Simulation summary

When the reaction Co(CH2CHCH2)(CO)3* → Co(CH2CHCH2)(CO)2* + CO* on Co/Si-terminated CoSi(100) precovered with 2.6 CH2CHCH2 per nm² (1.56 nm² cell) is calculated with harmonic transition-state theory on r²SCAN+rVV10//rev-vdW-DF2 (remark: the same calculation in rev-vdW-DF2 missed its lab check on clean surfaces' barriers; the barrier may be too high, as the path starts above the reactants' lowest state; any barrier to entering the layer is left out; the slab's lower magnetic state isn't used; may be too fast, as any rise to the separated fragments isn't counted), the log₁₀ of the reaction probability per gas-surface collision at 300 °C, without blocking by the layer is -0.1.
When an O atom (bonded to 3 In; 3.23 Å from the defect) at an O vacancy holding one H (charge +1; as H on metal; the missing O was bonded to 4 In; nearest metals In at 2.0 Å, In at 2.0 Å, In at 2.3 Å, In at 3.6 Å and In at 3.6 Å) in non-crystalline In–Ga–Zn oxide with [In]:[Ga]:[Zn] = 5:1:3 is calculated with r²SCAN (remark: not checked against measurements; a learned potential made the glass; without the cell's charged background, about 0.2 eV higher per unit of positive charge; with the core hole its sign may differ), the initial-state O 1s core-level shift (CLS) from the mean O binding energy in the defect-free film is -0.36 eV and the ΔEB(O 1s, initial state) with respect to the same site in the defect-free cell is 0.03 eV.
We ran transition-state theory with Eckart tunneling on PBE0-D3(BJ)//ωB97X-D3(BJ) on the gas-phase protolysis Ti(N(CH3)2)3Cp + HCOOH → Ti(N(CH3)2)3(HCOO) + CpH (remark: the same calculation in ωB97M-V missed its lab check on rates; part of the path wasn't followed, so the barrier may be higher) and found that its log10 of the bimolecular rate constant in cm³/(molecule·s) at 100 °C (high-pressure limit) is -23.7, its log10 of the bimolecular rate constant in cm³/(molecule·s) at 200 °C (high-pressure limit) is -22.0, its log10 of the bimolecular rate constant in cm³/(molecule·s) at 300 °C (high-pressure limit) is -20.8 and its log10 of the bimolecular rate constant in cm³/(molecule·s) at 400 °C (high-pressure limit) is -19.9.
When the surface reaction CH3CH(CH3)NCC_ads → CH3CH(CH3)N_ads + C2_ads at the Co/Si-terminated (110) surface of CoSi2 is calculated with harmonic transition-state theory on rev-vdW-DF2 (remark: this method missed its lab check on barriers), the base-10 logarithm of the forward reaction rate constant in s⁻¹ at 200 °C is 7.5, the base-10 logarithm of the forward reaction rate constant in s⁻¹ at 300 °C is 8.5, the base-10 logarithm of the forward reaction rate constant in s⁻¹ at 400 °C is 9.3 and the lg(k_rev/s⁻¹) at 300 °C, site-normalised, unit coverages is 4.4.
When Hf0.25Zr0.75O2:La (Pca2₁, 12.5% cation-site substitution, 3.12% of O sites vacant for charge balance) (fully relaxed, single Zr21Hf7La4O62 SQS) is calculated with PBEsol (remark: not checked against measurements; the polar phase is strongly distorted), the average high-frequency dielectric constant ε∞ is 5.31.
We ran r²SCAN on an O atom (bonded to 2 In and 1 Zn; 3.56 Å from the defect) at an O vacancy with one H 3.7 Å away (charge -1; as H on metal; the missing O was bonded to 1 In, 1 Ga and 2 Zn; the metals nearest to the vacant site are Ga at 1.2 Å, Ga at 1.7 Å, Ga at 2.8 Å, Zn at 3.0 Å and In at 3.3 Å) in melt-quenched amorphous InGaZnO4 (quench rate 3 K/ps) (remark: such values missed their lab check; a learned potential made the glass; it may ionize in a larger cell; metals trap two of the electrons, and in HSE06 such forms are almost never as stable as charge +1) and found that its ¹⁷O NMR quadrupolar coupling parameter C_Q is 4.49 MHz and its ηQ is 0.30.
We ran rev-vdW-DF2 on inward diffusion of P at the TiN(100) surface (1.4 P atoms/nm², from its most stable site on the surface to that 2.15 to 4.3 Å deep) (remark: not checked against measurements; the saddle leads to a state with a displaced host atom) and found that its effective barrier for the overall process, ZPE not included is 9.35 eV, its ΔZPE‡ is 0.02 eV and its kinetic prefactor (300 °C) is 1.2e+12 s⁻¹.
We ran HSE06-D3(BJ)//r²SCAN+rVV10 on the ligand transfer F* + AlCl(CH3)2 → Cl* + AlF(CH3)2, which hands Cl to the added Zn atom (originally bonded to 5 F) on ZnF2(110) with a single ZnF2 unit added (simulation cell with a 1.65 nm² cross-section parallel to the surface) (remark: r2SCAN+rVV10 missed its lab check on barriers; a higher saddle may lie on the way; the product has a lower form) and found that its Ea,overall (largest rise from any state to a later one, incl. desorption) is 2.07 eV.
We ran HSE06 on a sulfur–zirconium defect pair (S(N)–Zr(Al)) in aluminium nitride (AlN) (lowest-energy configuration for each charge state) (remark: not checked against measurements) and found that its relaxation volume of the defect with charge +1, electron chemical potential at the VBM is 21.3 Å^3, its relaxation volume at charge +1, Fermi level at the bottom of the conduction band is 28.3 Å^3, its slope of defect formation energy vs. (001) biaxial tensile strain, charge state +1, Fermi level at VBM is -396 meV/%, its minimum ∂E_form/∂ε over orientations, uniaxial tension along [100] with lateral relaxation, charge state +1, Fermi level at Ev is -162 meV/% and its max. dE_f/dε over orientations (uniaxial stress ∥ [100], tensile ε > 0, q = +1, EF = E_VBM) is -130 meV/%.
We ran HSE06 on gallium vacancy near the heterointerface of pseudomorphic Al0.5Ga0.5N grown on GaN(0001) (GaN side of interface 1, the Ga-face (0001) of GaN facing Al0.5Ga0.5N, 1.0 Å in, 4 N neighbours) (remark: one site in one model; this method missed its lab check) and found that its trap energy ET − Ev in GaN band-edge reference, vertical transition -2 → -3 is 2.92 eV, its ionic relaxation energy in charge state -3 after a vertical transition from charge state -2 is 0.70 eV, its trap energy ET − Ev in GaN band-edge reference, vertical transition -3 → -2 is 1.68 eV, its ionic relaxation energy in charge state -2 after a vertical transition from charge state -3 is 0.54 eV and its mass-weighted atomic displacement on charge capture or emission, ΔQ (-2/-3) is 1.8 amu^½ Å.
When HCOOH* → COOH* + H* on Ru(0001) at a p-cymene precoverage of 0.6 nm⁻² (1.59 nm² cell, cymene: p-cymene) is calculated with optB88-vdW//rev-vdW-DF2 (remark: the same calculation in rev-vdW-DF2 missed its lab check on clean surfaces' barriers; the clean surface's cell may differ in width), the transition-state destabilization relative to the clean surface, both energies referenced to the gas (positive = less stable) is 0.04 eV.
When an ordered monolayer of the phosphonic acid C12H27O3P (R-PO(OH)2 → RPO3H* + ½ H2, R = dodecyl) on uncoated ZrN(100) substrate (2-molecule cell, 3.82 molecules/nm²) is calculated with rev-vdW-DF2 (remark: not checked against measurements), the reaction energy per molecule relative to the uncoated surface and gas-phase molecules (negative = favorable) is -4.79 eV, the areal reaction energy ΔE/A (uncoated surface and gas as reference, ΔE < 0 favorable) is -18.3 eV/nm² and the work function Φ of the uncoated substrate is 2.73 eV.
When a fluorine–nitrogen defect pair (F(O)–N(O)) in orthorhombic hafnium(IV) oxide (HfO2) [Pca21, #29] (charge +1, spin 1/2, on the O site with 3 Hf at a mean 2.10 Å and the O site with 3 Hf at a mean 2.10 Å, about C1 symmetry, nucleus: O with 4 Hf at 2.12 to 2.24 Å, 2.79 Å from the atom with the most spin) is calculated with HSE06 (remark: the electron may be partly the host's own), the integrated p spin density inside the atomic PAW sphere is 0.018 electrons.
We ran r²SCAN-D4/SMD//B3LYP-D4 on the aqueous oxidation of the Ga-As bond of Ga(OH)2(H2O)-AsH2 (a cluster model of GaAs) by Cl2 (3 further explicit waters, etchant at 1 mol/L, multistep oxidation) (remark: this method missed its lab check; no saddle was found, so a constrained structure stands in for it; in ωB97M-V/SMD it lies below a neighboring minimum, so is no barrier from that side; includes the metal's uptake of water; the metal may hold too few waters) and found that its relative Gibbs free energy of TS1 vs. separated reactants (As–Cl formation with Cl–Cl cleavage, 25 °C) is 13.5 kJ mol⁻¹.
When an ordered monolayer of the thiol C6HF5S (R-SH → RS* + H*, R = pentafluorophenyl, H* on a surface anion) on bare rutile TiO2(110) (2-molecule cell, 3.49 molecules/nm²) is calculated with BEEF-vdW on rev-vdW-DF2 geometries (remark: this kind of calculation missed its lab check; sensitive to the slab's thickness; such changes were mostly too negative; not every molecule is bonded to the surface; protons moved, so the layer isn't quite the equation's product), the ΔΦ (vacuum level shift, no band bending) is 0.78 eV.
We ran r²SCAN on an O atom (bonded to 1 Ga and 3 Zn; 3.31 Å from the defect) at interstitial H (charge -1; as a hydroxyl; nearest metals Zn at 2.3 Å, Zn at 2.4 Å, Zn at 2.4 Å, Zn at 2.7 Å and Ga at 2.9 Å) in amorphous Ga-Zn oxide (Ga:Zn = 1:2) (remark: such values missed their lab check; a learned potential made the glass; it may ionize in a larger cell; metals trap two of the electrons, and in HSE06 such forms are almost never as stable as charge +1; includes a lasting rearrangement of the glass) and found that its ¹⁷O NMR quadrupolar coupling parameter C_Q is -1.41 MHz and its ηQ is 0.86.